First-principles data

Within optB86b-vdW, Ca2Sr6NiPd (space group Amm2) (remark: doubtful: it includes the strain energy of another functional's geometry) is found to have a mixing enthalpy with respect to I4mm CaSr3Pd and I4mm CaSr3Ni of 0.299 meV/atom.